r2SCAN+D4 predicts that NOCl3 (space group P21/m) has a heat of formation of -0.1 eV/atom.
r2SCAN+rVV10 predicts that CsReBr2Cl2 (space group C2/c, No. 15) has a heat of formation of -1.0 eV/atom.
DFT (r2SCAN) predicts that Rb2HgPtF6 (space group Fm-3m, No. 225) has a heat of formation of -2.0 eV/atom.
r2SCAN0 predicts that CsNaSiF6 (space group F-43m, No. 216) has a heat of formation of -3.4 eV/atom.
DFT (r2SCAN) predicts that Ca4Al6O13 (space group I-43m) has a heat of formation of -3.3 eV/atom.
DFT (r2SCAN) gives MgFeInS4 (space group P21/m) a heat of formation of -0.9 eV/atom.
DFT (PBE) predicts that CrBO3 (space group Pnma) has a heat of formation of -2.1 eV/atom.
DFT (r2SCAN) gives NaFe2As2 (space group I4/mmm, No. 139) a heat of formation of -0.3 eV/atom.
DFT (PBE) predicts that CrPSe3 (space group Fdd2, No. 43) has a heat of formation of -0.3 eV/atom.
r2SCAN+U predicts that Sr3MgCoO6 (space group Cmcm, No. 63) has a heat of formation of -2.5 eV/atom.
vdW-DF3-opt2 predicts that NaGaS2 (space group I-42d, No. 122) has a heat of formation of -1.0 eV/atom.
DFT (r2SCAN) predicts that CoAlVO4 (space group Imma) has a heat of formation of -2.5 eV/atom.
When CaWO4 (I41/a) is measured, the formation enthalpy is -392.5 kcal/mol (298 K). DFT (r2SCAN) predicts that CaWO4 (space group I41/a) has a heat of formation of -2.9 eV/atom.
r2SCAN+rVV10 predicts that LaCuSiSe4 (space group I-4) has a heat of formation of -1.1 eV/atom.
DFT (PBE) gives SrSnN2 (space group R-3m) a heat of formation of -0.2 eV/atom.
DFT (r2SCAN) predicts that Mn2Rh3As (space group Immm, No. 71) has a heat of formation of -0.5 eV/atom.